{"compound": "Sc₂InAl₃N₆", "space_group": "Pm", "method": "r2SCAN", "directionally averaged hole effective mass (harmonic mean) [m₀]": 0.547, "highest phonon frequency at q = 0 for the cell used in the calculation [1/cm]": 734.7}
{"compound": "LiAuGe2", "space_group": "P-6m2", "method": "HSE06", "remark": "doubtful: the gap is so narrow that the bands may be inverted", "directionally averaged hole effective mass (harmonic mean) [m₀]": 0.471}
{"compound": "InGa₅Al₂O₁₂", "space_group": "P1", "method": "LDA", "remark": "doubtful", "directionally averaged hole effective mass (harmonic mean) [m₀]": 2.657}
{"compound": "LiFeI₄", "space_group": "I4̄", "method": "PBEsol", "directionally averaged hole effective mass (harmonic mean) [m₀]": 1.573, "G_Hill [GPa]": 3.76, "E_Hill [GPa]": 9.64, "highest phonon frequency at q = 0 for the cell used in the calculation [1/cm]": 288.6, "largest on-site spin moment [Bohr magnetons]": 3.535, "Poisson's ratio ν_H in the Hill approximation": 0.282}
{"compound": "Rb2LiAlCl6", "space_group": "Fm-3m", "method": "mTASK", "remark": "doubtful", "directionally averaged hole effective mass (harmonic mean) [m₀]": 1.618}
{"compound": "NaAlTe₂", "space_group": "I4̄2d", "method": "r2SCAN", "directionally averaged hole effective mass (harmonic mean) [m₀]": 0.518}
{"compound": "Cd₃MgS₂Se₂", "space_group": "R3m", "method": "PBEsol", "directionally averaged hole effective mass (harmonic mean) [m₀]": 0.316, "G_Hill [GPa]": 16.37, "E_Hill [GPa]": 44.68, "elastic constant C11 [GPa]": 82.59, "elastic constant C12 [GPa]": 44.08}
{"compound": "AgBC₄P₄", "space_group": "P4̄3m", "method": "PBEsol", "remark": "doubtful", "directionally averaged hole effective mass (harmonic mean) [m₀]": 1.329}
{"compound": "RbKAs₂F₈", "space_group": "C2", "method": "r2SCAN", "remark": "doubtful", "directionally averaged hole effective mass (harmonic mean) [m₀]": 7.207}
{"compound": "Mg₃ZnSn₂O₈", "space_group": "P3̄m1", "method": "SCAN+rVV10", "remark": "doubtful", "directionally averaged hole effective mass (harmonic mean) [m₀]": 1.599}
{"compound": "BeHg₃S₄", "space_group": "P4̄3m", "method": "PBEsol", "directionally averaged hole effective mass (harmonic mean) [m₀]": 0.870, "G_Hill [GPa]": 22.97, "E_Hill [GPa]": 61.94, "elastic constant C11 [GPa]": 86.51, "elastic constant C12 [GPa]": 58.87}
{"compound": "BaMgPtO₃", "space_group": "C2/m", "method": "PBEsol", "remark": "doubtful", "directionally averaged hole effective mass (harmonic mean) [m₀]": 2.998}
{"compound": "NaAlSnSe₄", "space_group": "I4̄", "method": "MS1", "remark": "doubtful", "directionally averaged hole effective mass (harmonic mean) [m₀]": 2.049}
{"compound": "TeSeO6", "space_group": "R-3", "system": "1 + 1 superlattice", "method": "PBEsol", "directionally averaged hole effective mass (harmonic mean) [m₀]": 2.255, "G_Hill [GPa]": 113.1, "E_Hill [GPa]": 254.3, "highest phonon frequency at q = 0 for the cell used in the calculation [1/cm]": 741.3, "Poisson's ratio ν_H in the Hill approximation": 0.124, "polycrystalline P-wave velocity [km s⁻¹]": 6.680}
{"compound": "LiAgGa2Te4", "space_group": "I-4", "method": "PBEsol", "directionally averaged hole effective mass (harmonic mean) [m₀]": 0.247, "G_Hill [GPa]": 14.99, "E_Hill [GPa]": 39.74, "highest phonon frequency at q = 0 for the cell used in the calculation [1/cm]": 327.1, "energy of mixing ΔE_mix (reference states: LiGaTe₂ and AgGaTe₂, both in space group I4̄2d) [meV atom⁻¹]": -0.302, "Poisson's ratio ν_H in the Hill approximation": 0.326}
{"compound": "NaLiCu₂Br₄", "space_group": "I222", "method": "LDA", "directionally averaged hole effective mass (harmonic mean) [m₀]": 1.727}
{"compound": "CsKRb₃F₅", "space_group": "Cm", "method": "r2SCAN", "remark": "doubtful", "directionally averaged hole effective mass (harmonic mean) [m₀]": 6.589}
{"compound": "CsAuHgTe₂", "space_group": "Cmme", "method": "PBEsol", "directionally averaged hole effective mass (harmonic mean) [m₀]": 0.474, "G_Hill [GPa]": 4.28, "E_Hill [GPa]": 11.81, "Poisson's ratio ν_H in the Hill approximation": 0.379, "polycrystalline P-wave velocity [km s⁻¹]": 1.738}
{"compound": "Rb2PdCd2Cl8", "space_group": "C2/m", "method": "r2SCAN+D3(BJ)-ATM", "remark": "doubtful", "directionally averaged hole effective mass (harmonic mean) [m₀]": 3.674}
{"compound": "SrCaAg₄S₄", "space_group": "C2/m", "method": "SCAN", "directionally averaged hole effective mass (harmonic mean) [m₀]": 0.477}
{"compound": "ScTaO₄", "space_group": "Cmc2₁", "method": "HSE06", "remark": "doubtful", "directionally averaged hole effective mass (harmonic mean) [m₀]": 1.550}
{"compound": "Cs₂Li₄AsSb", "space_group": "Pmm2", "method": "PBEsol", "remark": "doubtful", "directionally averaged hole effective mass (harmonic mean) [m₀]": 0.366}
{"compound": "CsRb₃Sb₂F₁₀", "space_group": "Amm2", "method": "PBEsol", "remark": "doubtful", "directionally averaged hole effective mass (harmonic mean) [m₀]": 6.264}
{"compound": "Zn2SeTe", "space_group": "I-42d", "method": "LDA+U", "directionally averaged hole effective mass (harmonic mean) [m₀]": 0.251}
{"compound": "Na2AlGaSe4", "space_group": "I-42m", "method": "r2SCAN+SOC", "remark": "doubtful", "directionally averaged hole effective mass (harmonic mean) [m₀]": 0.665}
{"compound": "CaZn₃SeTe₃", "space_group": "R3m", "method": "LDA", "directionally averaged hole effective mass (harmonic mean) [m₀]": 0.338}
{"compound": "SnPt₂S₂Se₄", "space_group": "C2", "method": "r2SCAN+D3(BJ)", "directionally averaged hole effective mass (harmonic mean) [m₀]": 0.703}
{"compound": "MgPb₂Se₃", "space_group": "P3̄m1", "system": "+2.4% biaxial strain in the (0001) plane", "method": "PBEsol", "directionally averaged hole effective mass (harmonic mean) [m₀]": 0.155, "energy difference ΔE with respect to the unstrained lattice [meV atom⁻¹]": 7.172, "average in-plane normal stress (+ tensile, − compressive) [GPa]": 1.840}
{"compound": "Mg₂Zn₄Se₅Te", "space_group": "P3m1", "method": "vdW-DF", "directionally averaged hole effective mass (harmonic mean) [m₀]": 0.341}
{"compound": "RbKCl₂F₂", "space_group": "Cmcm", "method": "PBEsol", "remark": "doubtful", "directionally averaged hole effective mass (harmonic mean) [m₀]": 3.195}
{"compound": "Sn₄HfS₄Se₆", "space_group": "P3m1", "method": "LDA", "directionally averaged hole effective mass (harmonic mean) [m₀]": 0.601}
{"compound": "La₄Te₂Se₂H₃F", "space_group": "Cm", "method": "PBEsol", "directionally averaged hole effective mass (harmonic mean) [m₀]": 1.569, "G_Hill [GPa]": 47.29, "E_Hill [GPa]": 117.2, "highest phonon frequency at q = 0 for the cell used in the calculation [1/cm]": 998.5, "energy of mixing ΔE_mix (reference states: La₂TeSeH₂ and La₂TeSeF₂, both in space group P6̄m2) [meV atom⁻¹]": 3.261, "Poisson's ratio ν_H in the Hill approximation": 0.239}